Simulation summary

When thermal ALD of Mo on Mo(111) using MoO2(acac)2 followed by Al(CH3)3 (doses: 10 Pa for 2 s then 100 Pa for 10 s, with 5 s purges, acac: acetylacetonate) is calculated with a mean-field microkinetic model on RPBE//rev-vdW-DF2 (worse than guessing on published processes) (remark: this model missed its lab check; the precursor already loosens a ligand as it lands; the model has no sink for the precursor's carbon, so any that stays limits growth; no growth of Mo, with solid C favoured; that may be false, as this functional puts deposition too far uphill), the net Mo GPC at 100 °C is 0.00 atoms/nm², the net Mo GPC at 200 °C is 0.00 atoms/nm² and the net Mo GPC at 300 °C is 0.00 atoms/nm².

We ran harmonic transition-state theory on rev-vdW-DF2 on SiH3Cl* → SiH3* + Cl* on CsCl-type RuSi(110), Ru/Si termination, 3.1 PF3 per nm² precoverage (cell cross-section 0.97 nm^2) (remark: this method missed its lab check on clean surfaces' barriers; the barrier may be too high, as the path starts above the reactants' lowest state) and found that its log10(k_rev/s⁻¹) at 300 °C, per site at unit coverages is 7.6 and its log10 of the probability of reaction per impinging gas molecule at 300 °C, provided the layer does not block it is 0.0.

When C on O's site next to Ti on Hf's site in HfZrO4 (space group Pc) (an ordered alloy, in its lowest form at each charge) is calculated with DFT-HSE06 (remark: not checked against measurements), the relaxation volume in charge state -2 with the Fermi level at the valence band maximum is 4.2 Å^3, the ΔV_rel (q = -2, EF = EC) is 0.7 Å^3, the dΔE_f/dε for (001) in-plane biaxial strain (positive in tension), q = -2, εF = 0 at the VBM is -47 meV/% and the formation energy strain slope, uniaxial tension ∥ [100], q = -2, EF − E_VBM = 0 is 19 meV/%.

We ran HSE06 on r2SCAN geometries on a Ga atom (bonded to 4 O; 3.57 Å from the defect) at an O vacancy (charge +2; the missing O was bonded to 2 Ga and 1 Zn; nearest metals Ga at 1.9 Å, Ga at 2.2 Å, Zn at 2.5 Å, Ga at 3.4 Å and Ga at 3.5 Å) in amorphous Ga-Zn-O with Ga:Zn = 2:1 (remark: such values missed their lab check; a learned potential made the glass; the sign means little, as η is near 1) and found that its C_Q(⁷¹Ga) is -8.5 MHz.

We ran rev-vdW-DF2 on the reaction chd* → cyclo[CH2CHCHCHCHCH]* + H* on Mo/Si-terminated tetragonal MoSi2(110) (chd: 1,3-cyclohexadiene) (remark: this method missed its lab check; the barrier may be too low, as DFT didn't follow the whole path) and found that its barrier height from the adsorbed reactant to the transition state is 1.02 eV and its transition-state energy referenced to the vapor-phase reactant is -0.93 eV.

We ran rev-vdW-DF2 on Al(CH3)2Cl adsorbed on Al-terminated γ-TiAl(110) precovered with 8.8 CH3 per nm² (cell cross-section 1.37 nm^2) (remark: this method missed its lab check on clean surfaces; the surface itself rearranges; the layer rearranges into a lower form than its reference; an adsorbed state may be short-lived; the layer has a lower arrangement that the search missed; the search may have missed a lower arrangement of the layer; may include a further rebuilding of the surface; the layer is metastable; it binds differently on the clean surface) and found that its ΔE_ads relative to the clean surface (positive = weaker adsorption) is 0.97 eV.

We ran LAK on r2SCAN geometries on a Ga atom (bonded to 5 O at 1.88 to 2.10 Å) in amorphous In-Ga-Zn oxide (In:Ga:Zn = 1:1:4) (defect-free, quenched sample 6) (remark: such values missed their lab check; a learned potential made the glass) and found that its C_Q(⁷¹Ga) is -7.3 MHz.

We ran binary-encounter-Bethe (BEB) theory on Hartree-Fock orbitals with an ωB97M-V threshold on gaseous CoCp(NCMe) (name: (acetonitrile)(cyclopentadienyl)cobalt) (remark: not checked against measurements; a ground state's spin is unsure) and found that its maximum total electron ionization cross section σ_max is 19.2 Å² and its electron energy E_max at peak ionization cross section is 84 eV.

We ran PBEsol ΔSCF on HSE06 geometries on an O atom (bonded to 2 Si at 1.60 to 1.71 Å with an angle of 128°; 2.2 Å from the defect's centre; 4.1 Å into the amorphous SiO2 from the interface at the Si face (0001) of 4H-SiC) at interstitial H (charge -1; 2.1 Å into the amorphous SiO2 from the interface at the Si face (0001) of 4H-SiC) in a stack of nitrided SiO2 on the (0001) and (000-1) faces of 4H-SiC (remark: atoms' shifts narrowly missed their lab check; one small model of the interface) and found that its EB(O 1s, with defect) − EB(O 1s, same atom without defect) is -1.86 eV, its ΔEB^initial(O 1s) vs. the same atom without the defect is -1.80 eV and its contribution of final-state screening to the oxygen 1s XPS shift compared with the same atom without the defect is -0.06 eV.

We ran binary-encounter-Bethe (BEB) theory on G0W0 levels//ωB97X-D3(BJ) on gaseous InMe3(C2H4) (name: (ethylene)trimethylindium) (remark: not checked against measurements) and found that its σ_ion (total, electron impact, 70 eV) is 20.5 Å², its σ_ion (total, electron impact, 100 eV) is 19.8 Å², its σ_ion (total, electron impact, 200 eV) is 15.7 Å², its σ_ion (total, electron impact, 500 eV) is 9.29 Å² and its σ_ion (total, electron impact, 1000 eV) is 5.66 Å².

We ran HSE06-D3(BJ)//r2SCAN+rVV10 on the reaction O-H* + O-SiH2(NEt2)* → (O)2SiH2* + HNEt2 (later ligand exchange; following O-H* + SiH2(NEt2)2 → O-SiH2(NEt2)* + HNEt2; the grafted Si is bonded to one O of the surface) on Si(100)-(2×1), with one OH and one H on each dimer, and every OH on the same side of the row (1.18 nm² cell) (remark: r2SCAN+rVV10 missed its lab check on barriers; may be largely strain) and found that its activation energy Ea is 0.87 eV and its reverse activation energy relative to the adsorbed products is 0.99 eV.

We ran rev-vdW-DF2 on WF6 on the Si-terminated tetragonal WSi2(112) surface at an initial H coverage of 7.2 atoms/nm² (cell cross-section 1.24 nm^2) (remark: the layer rearranges into a higher form than its reference, and a lower one may exist) and found that its closest F(ads)–Si(surf) contact is 1.72 Å and its longest intra-adsorbate W-F bond length is 2.28 Å.

When a pair made of F on the O site and F on the O site in m-ZrO2 (charge +1, spin 1/2, on the O site with 3 Zr at a mean 2.09 Å and the O site with 3 Zr at a mean 2.09 Å, about C1 symmetry, nucleus: F with 3 Zr at 2.20 to 2.29 Å and 1 O at 2.49 Å, part of the defect, 2.21 Å from the atom with the most spin) is calculated with DFT-HSE06 (remark: in a test radical the isotropic part was over 25% off the all-electron value), the principal value of A(¹⁹F) with the smallest magnitude is -11.3 MHz, the intermediate-magnitude principal value of the ¹⁹F hyperfine tensor is -11.9 MHz, the largest-magnitude principal value of the ¹⁹F hyperfine tensor is 13.6 MHz and the core-polarization contribution to the isotropic ¹⁹F hyperfine constant is -3.17 MHz.

When a C atom (in CF2; bonded to 2 F, and to 2 Ta of the surface) of reacted CF3 (split into CF2 (on Ta) and F (on Ta)) on distorted, bare (100) slab of cubic TaN (adsorbed at a surface density of 0.65 × 10¹⁴ per cm²) is calculated with PBEsol ΔSCF on r2SCAN+rVV10 geometries (remark: not checked against measurements; the thin slab distorts; the surface is metastable, as it has a lower form; the slab is probably too thin, so it may be 0.4 eV off; other products may be lower), the C 1s BE shift from C with 4 bonded H neighbors in CH4 vapor (WF of the adsorbate-free surface added) is -1.27 eV.

We ran DFT (LDA) on BaTiO3 (perovskite, 8 f.u. cell, 2 Nd in place of Ba, 2 Al in place of Ti) (single special quasi-random structure, zero-stress relaxed, space group Cm (No. 8), pseudocubic axes with a ≤ b ≤ c, monodomain, 0 K, constant-strain conditions) (remark: the same calculation in r2SCAN+rVV10 missed its lab check; the cell is polar, so this may be a frozen ferroelectric's response) and found that its differential permittivity along a averaged over fields from −1 to +1 MV/cm is 161, its ΔPa at E = 1 MV/cm (stiffer polarity) is 12.39 μC cm⁻², its a-axis stored energy density U at 1 MV/cm for the stiffer polarity is 4.76 J/cm³, its a-axis polarisation induced by a field of 1 MV/cm in the more polarisable sense is 15.86 μC cm⁻² and its a-axis stored energy density U at 1 MV/cm for the softer polarity is 5.09 J/cm³.

When the reaction Be (adatom) + Ga (top layer) → Be (top layer) + Ga (adatom) (an adatom's exchange into the top layer) on GaP(110) surface without adsorbates (periodic surface cell, 1.25 nm²) is calculated with transition-state theory on RPBE//r2SCAN+rVV10 (remark: not checked against measurements), the decadic logarithm of the kinetic constant for passing over the barrier, k in s⁻¹, at 400 °C is 9.8, the decadic logarithm of the kinetic constant for passing over the barrier, k in s⁻¹, at 550 °C is 10.3 and the decadic logarithm of the kinetic constant for passing over the barrier, k in s⁻¹, at 700 °C is 10.7.